| crystal | system | method | Au–N(ring) Wiberg bond index |
|---|---|---|---|
| aqueous [Au(C3H3N2)2]⁻ | linear, singlet, ligand bound by 2 ring N; ligand, in any protonation state: pyrazole | ωB97M-V/SMD//B3LYP-D4 with no outer waters | 0.42 |